Calculated properties

Crystal & Space group & Case & Functional & Remark & Result \\
\hline
Ru & P63/mmc & N-P pair (interstitial N and P on Ru's site), 96-site supercell & PBEsol on rescaled r2SCAN geometries & not checked against measurements; the interaction reaches far, so further shells and periodic images may matter & maximum binding energy among the configurations examined (attraction positive) 1.026 eV \\
amorphous Ga-Zn-O with Ga:Zn = 1:1 & - & Ga atom (with a share of the trapped electrons; neighbours O at 1.87, 1.93 and 1.95 Å; nearest metal Ga at 2.49 Å; 1.63 Å from the defect) at an O vacancy (charge 0; the missing O was bonded to 2 Ga and 2 Zn; nearest metals Ga at 1.2 Å, Ga at 1.6 Å, Zn at 2.4 Å, Zn at 2.4 Å and Zn at 3.4 Å) & LAK ΔSCF on r2SCAN geometries & not checked against measurements; a learned potential made the glass & XPS chemical shift ΔE_b of the Ga 2p level relative to its mean in the defect-free film -0.24 eV \\
w-AlN & - & P-on-Al substitution, net spin 0 μB at charge 0 and 1 μB at charge -1 & r2SCAN & one charge is never the lowest (negative U) & ΔQ (0/-1) 3.20 amu^½ Å; maximum ionic displacement between the 0 and -1 charge states 0.49 angstrom \\
m-HfO2(-111) (hydroxylated, terminal OH 2.3/nm², bridging OH 2.3/nm²) & - & ordered monolayer of the silanetriol C4H12O3Si (O-H* + R-Si(OH)3 → O-Si(OH)2R* + H2O, R = butyl), 4.58 molecules per nm², 2 per cell & BEEF-vdW on rev-vdW-DF2 geometries & not checked against measurements; the silanes aren't cross-linked & energy of reaction per attached molecule starting from the unfunctionalised substrate and the gas (negative if downhill) -0.84 eV \\
anion-substituted t-phase ZrO2 (P42/nmc) with 1.56% N and 1.56% F on anion sites & - & stress-free, Zr32O62NF cell & r2SCAN+rVV10 & - & average effective coordination number of F 3.3 \\
Mg-Si co-doped wurtzite GaN with 8.33% Mg and 8.33% Si on the cation sites & - & (0001) film at -2% biaxial strain, one quasi-random Ga40Mg4Si4N48 cell, uniform polarization reversal through the layered hexagonal structure & r2SCAN & not checked against measurements & ferroelectric switching energy barrier 638.8 meV per formula unit; energy of the switched state relative to the initial state, with the dopant sites unchanged 2.2 meV per formula unit; half the switched polarization along c 142.6 μC/cm2 \\
zircon-type HfSiO4 & - & Sb interstitial, in the lowest form on its migration path & PBEsol & a rival form or path lies close; not checked against measurements & minimum principal component of the elastic dipole tensor, charge state +3, Fermi level at the valence band maximum (positive for expansion) 22.5 eV; intermediate principal value of the force dipole tensor (elastic dipole, positive for dilation of the crystal) in the +3 charge state, E_F at the valence band top 33.2 eV; largest principal elastic dipole component, q = +3, Fermi level referenced to and set at the VBM (positive sign for lattice dilation) 42.1 eV \\
hydroxylated α-Al2O3(0001) (15.3 bridging OH/nm²) & - & band of the bend of OH bonded to two Al (the 2nd highest in wavenumber of 3 such; one mode per cell) at the reacting site after the step O-H* + (O)2HfCl2* → (O)3HfCl* + HCl (earlier: HfCl4 binds at O-H and loses Cl as HCl, then the grafted group loses Cl as HCl to another O-H), 1.4 nm² cell & PBEsol & such values missed their lab check in r2SCAN+rVV10; the product may have lower forms & band position (harmonic approximation) 823 cm-1 \\
hydrogen replacing one aluminum atom in the outermost layer of the (110) surface of RuAl terminated by aluminum and ruthenium & - & H sits at the side of the vacancy, whose formation is included & BEEF-vdW on rescaled rev-vdW-DF2 geometries & the same calculation in rev-vdW-DF2 missed its lab check on pure metals & replacement energy of Al by H, with ½ H2(g) as the H source and solid Al as the Al reservoir 2.61 eV; impurity segregation energy, E(this site) − E(same site type 4.2 Å deep) -1.45 eV \\
amorphous In-Ga-Zn-O (In:Ga:Zn = 2:1:1) & - & O atom (neighbours Ga at 1.90 Å (which has 5 O), In at 2.05 Å (6 O), In at 2.07 Å (6 O)), defect-free, quenched sample 8, 1 eV broadening, energy scale calibrated to ZnO's measured peak & r2SCAN with half a core hole & such values missed their lab check; a learned potential made the glass & leading-edge position of the O K-edge XAS at σ_abs = 0.25 Mb 531.89 eV; spectral centroid E_c of the oxygen K-edge absorption in the range 528 to 548 eV 539.02 eV; X-ray absorption peak energy E_p (O K edge, 1st of 2 peaks) 533.8 eV; O K-edge absorption peak energy (2nd of 2 peaks) 539.1 eV \\
Mo(N(CH3)2)4 adsorbed on Mo(321) precovered with 13.2 O per nm² & - & 1.67 nm² cell & optB88-vdW//rev-vdW-DF2 & the same calculation in rev-vdW-DF2 missed its lab check on clean surfaces; the layer has a lower arrangement that the search missed & E_ads (negative if bound) -4.56 eV \\
rock salt GaN with Be on 8.33% of the cation sites and Hf on 8.33% of the cation sites & - & stress-free, one quasi-random Ga40Be4Hf4N48 cell & HSE06 on r2SCAN+rVV10 geometries & this method missed its lab check & calculated E_gap (counting any defect levels) 2.5 eV \\
amorphous In-Ga-Zn-O (In:Ga:Zn = 1:3:2) & - & In atom (bonded to 6 O; 2.78 Å from the defect) at an O vacancy (charge +2; the missing O was bonded to 1 In, 1 Ga and 2 Zn; nearest metals Ga at 1.9 Å, Zn at 2.3 Å, Zn at 2.3 Å, In at 2.8 Å and Zn at 3.4 Å) & LAK on r2SCAN geometries & such values missed their lab check, which had only other elements; a learned potential made the glass & quadrupole coupling constant C_Q of ¹¹⁵In 267 MHz \\
a-HfO2 between two Ti3AlC(001) contacts & - & Al atom (bonded to 1 O at 1.90 Å and 7 Ti at 2.61 to 3.11 Å; 3.2 Å from the defect's centre; in the electrode's outer plane) at Al on Hf's site (2.9 Å into the amorphous HfO2 from the electrode's outer plane) in a stack & LAK ΔSCF on r2SCAN geometries & atoms' shifts narrowly missed their lab check; one small model of the interface; includes a wider rearrangement of the stack; the stack's own moments are left out; the frozen core made Al's shifts 12% off in test molecules & Al 2p core-level shift relative to the same atom in the defect-free structure 0.89 eV \\
amorphous Ga-Zn-O with Ga:Zn = 2:1 & - & Zn atom (bonded to 4 O at 1.93 to 2.02 Å), defect-free, quenched sample 6 & r2SCAN with semicore states & such values missed their lab check; a learned potential made the glass & ⁶⁷Zn C_Q 12.5 MHz \\
gaseous In(NCO) & - & name: (isocyanato)indium & binary-encounter-Bethe (BEB) theory on Hartree-Fock orbitals with an ωB97M-V threshold & this method missed its lab check & σ_max (total electron-impact ionization) 8.23 Å² \\
bare a-InGaZnO4 (amorphous InGaZnO4) surface & - & band of the Al-C stretch of CH3 bonded to Al (one mode per cell) at the reacting site before the step AlMe2* → AlMe* + Me* (earlier: AlMe3 monomer dissociates at its bond to Me), 1.2 nm² cell & r2SCAN+rVV10 & one small patch, and a learned potential made the glass & bond length averaged over the stretching bonds 1.998 angstrom; k_∥ (Cartesian, interatomic, along the bond) 9.4 eV/Å²; band composition (share of the assigned motion) 77 % \\
Ge–O bond cleavage in Ge(OGeH3)2(OH)-OGeH3 (a cluster model of GeO2) by HF together with H3O⁺ in aqueous solution & - & 3 further explicit waters, etchant at 1 mol/L, its parts already together, associative path & ωB97M-V/C-PCM//B3LYP-D4 & this method missed its lab check & Gibbs free energy of the reactant complex relative to the separated reactants at 25 °C 26.1 kJ mol⁻¹; Gibbs activation energy ΔG‡ of TS1 measured from the separate reactants (2 H transfers with formation of the Ge-F bond, 25 °C) 34.9 kJ mol⁻¹; free energy ΔG of the reaction intermediate referenced to infinitely separated reactants (adduct, 25 °C) -0.1 kJ mol⁻¹; relative free energy of TS2 at 25 °C (Ge-O cleavage, separated reactants taken as zero) 22.6 kJ mol⁻¹; relative free energy of the product complex (PC) at 25 °C, with the sum of the isolated reactants set to zero 15.4 kJ mol⁻¹ \\
Hf2Si & I4/mcm & C on Si's site near Si on Hf's site & RPBE & not checked against measurements & formation energy relative to the most stable C site in the extreme Hf-rich limit, where a native defect has zero formation energy 5.70 eV; formation energy relative to the most stable C site in the extreme Si-rich limit, where a native defect has zero formation energy 1.96 eV; formation energy above that of the most favorable C site, for chemical potentials at the middle of their allowed range 2.97 eV \\
amorphous In-Ga-O with In:Ga = 1:5 & - & O atom (neighbours Ga at 1.83 Å (which has 4 O), Ga at 1.86 Å (4 O), Ga at 1.93 Å (4 O); 2.45 Å from the defect) at interstitial H (charge -1; as H on metal; nearest metals Ga at 1.7 Å, Ga at 1.8 Å, Ga at 2.7 Å, Ga at 3.2 Å and Ga at 3.2 Å) & r2SCAN ΔSCF & not checked against measurements; a learned potential made the glass; usually not the lowest form at this charge; without the cell's charged background, about 0.2 eV higher per unit of positive charge & XPS chemical shift ΔE_b of the O 1s level relative to its mean in the defect-free film 0.15 eV \\
amorphous In-Ga-O with In:Ga = 2:1 & - & O atom (neighbours In at 2.09 Å (which has 5 O), In at 2.11 Å (6 O), In at 2.28 Å (6 O), In at 2.46 Å (6 O)), defect-free, quenched sample 6, 1 eV broadening, energy scale calibrated to ZnO's measured peak & LAK with a full core hole on r2SCAN geometries & such values missed their lab check; a learned potential made the glass & leading-edge position of the O K-edge XAS at σ_abs = 0.25 Mb 531.43 eV; spectral centroid E_c of the oxygen K-edge absorption in the range 528 to 548 eV 538.45 eV; X-ray absorption peak energy E_p (O K edge, 1st of 4 peaks) 533.1 eV; O K-edge absorption peak energy (2nd of 4 peaks) 538.6 eV; energy position of peak 3 of 4 in the O K-edge absorption spectrum 540.5 eV; location of the 4th of 4 maxima in the O K-edge absorption cross-section 546.2 eV \\
cubic GaAs & - & defect pair of a S-on-As substitution and Ga on the As site, charge 0, spin 1/2, about C1 symmetry, nucleus: As with 4 Ga at 2.45 to 2.51 Å, 3.95 Å from the atom with the most spin & DD-PBE0 on HSE06 geometries & sensitive to the k-mesh; the isotropic part lacks core polarization & A_iso(⁷⁵As) 52.8 MHz; axial component T of the As-75 hyperfine tensor (A∥ = a_iso + 2T) 22.2 MHz \\
BN & F-43m & boron recoil atom, bonded to 4 N, 184-atom cell at 0 K, kicked about 3° off [-1-1-1], 68° from pointing at a bonded neighbour, on a line that passes 0.2 Å from the N atom 4.7 Å ahead, one trajectory after a recoil of 61.6 eV & r2SCAN molecular dynamics & - & time of maximum potential energy 43.8 fs; distance between the recoiling atom and its original site at the time of maximum PE 3.17 angstrom; shortest B-B interatomic distance in the supercell during the trajectory 1.45 angstrom; minimum B–N distance reached in the cell 0.86 angstrom; shortest N-N interatomic distance in the supercell during the trajectory 1.79 angstrom \\
bare Ag(111) surface & - & ordered monolayer of C6H6O (R-OH → RO* + ½ H2, R = phenyl), 4.63 molecules per nm², 2 per cell & r2SCAN+rVV10 on rev-vdW-DF2 geometries & not checked against measurements & energy of reaction per attached molecule starting from the unfunctionalised substrate and the gas (negative if downhill) -0.38 eV; substrate work function before coating 4.53 eV \\
Ge(111) with every atop Ge site capped by one H atom & - & ordered monolayer of the alkyne C12H5F17 (Ge-H* + R-C≡CH → Ge-CH=CHR*, R = 1H,1H,2H,2H-perfluorodecyl), 2.89 molecules per nm², 2 per cell & r2SCAN+rVV10 on rev-vdW-DF2 geometries & not checked against measurements & energy of reaction per attached molecule starting from the unfunctionalised substrate and the gas (negative if downhill) -2.83 eV \\
Al(CH3)2* + WCl6* → Al(CH3)2Cl* + WCl5* on W(110) & - & - & r2SCAN+rVV10//rev-vdW-DF2 & the same calculation in rev-vdW-DF2 missed its lab check; no saddle was found on the path; further bonds break past the saddle & energy barrier of the proposed pathway from the isolated adsorbed reactants 0.14 eV \\
tetragonal (P42/nmc) HfO2 with La on 12.5% of the cation sites and compensating vacancies on 3.12% of the O sites & - & clamped to the polar phase's (001) plane at +2% biaxial strain, in its own lowest orientation, one quasi-random Hf28La4O62 cell & r2SCAN+rVV10 & this method missed its lab check; the polar phase is strongly distorted; the tetragonal cell is distorted, and is tetragonal only on average & energy relative to the polar o-phase (Pca2_1) film -11.9 meV per formula unit \\
wurtzite GaN & - & defect pair of a Li-on-Ga substitution and a B-on-Ga substitution, net spin 1 μB at charge -1 and 0 μB at charge -2 & r2SCAN & from an extrapolated curve; such barriers missed their lab check, and real ones can be far lower & Marcus electron-capture barrier, q = -1 0.36 eV; hole capture barrier E_b (classical, CCD, initial charge state q = -2) 0.17 eV; nonradiative hole capture barrier in the Marcus approximation, charge state -2 before capture 0.04 eV \\
amorphous In-Zn-O with In:Zn = 1:2 & - & O atom (bonded to 1 In and 2 Zn; 2.53 Å from the defect) at an O vacancy with two H 4.1 and 4.2 Å away (charge 0; as two H on metals; the missing O was bonded to 4 In; the metals nearest to the vacant site are In at 2.3 Å, In at 2.6 Å, In at 2.6 Å, In at 2.8 Å and Zn at 3.0 Å) & r2SCAN & not checked against measurements; a learned potential made the glass; with the core hole its sign may differ & O 1s binding energy shift without final-state effects, relative to the O average in the defect-free film 0.08 eV; initial-state O 1s core-level binding energy shift relative to the same atom in the defect-free structure -0.12 eV \\
amorphous In-Ga-Zn-O (In:Ga:Zn = 1:1:4) & - & O atom (bonded to 1 Ga and 3 Zn; 2.71 Å from the defect) at an O vacancy with one H 2.1 Å away (charge -1; as H on metal; the missing O was bonded to 1 Ga and 2 Zn; the metals nearest to the vacant site are Ga at 1.5 Å, Zn at 1.6 Å, Zn at 1.9 Å, Ga at 3.3 Å and Zn at 3.4 Å) & r2SCAN & such values missed their lab check; a learned potential made the glass; it may ionize in a larger cell; metals trap two of the electrons, and in HSE06 such forms are almost never as stable as charge +1 & ¹⁷O quadrupole coupling constant (C_Q) 2.02 MHz; quadrupolar asymmetry parameter η_Q 0.47 \\
cubic Y2O3 & Ia-3 & defect pair of a Si-on-Y substitution and a N-on-O substitution, charge +2, C1 symmetry & RPBE at r2SCAN's lattice & - & mean Si–O distance (defect Si to 3 O neighbours) 1.691 angstrom; nitrogen–oxygen bond distance in the defect center 1.613 angstrom \\
an extra C atom in amorphous W36Si14N50 & - & mean over cells, without zero-point energy & r2SCAN & not checked against measurements; a cell of the glass isn't fully settled; the settled glass's own saddles weren't calculated, which makes the barrier unsure; a most stable site has a host atom moved to another place, and a lower one may have been missed; the glass itself settled at a site, which makes this unsure; the glass itself settled at a saddle, which makes this unsure; leaves out a cell with no converged saddle; for H in metallic glasses such barriers are mostly above the measured ones; a learned potential made the glass & activation energy for diffusion Q_d 3.59 eV \\